First-principles data

* Sc3GeB (Pm-3m, cubic): DFT-PBE volume per atom 19 A^3/atom
* BeIn2Te4 (I-4, tetragonal): optB88-vdW volume per atom 32 A^3/atom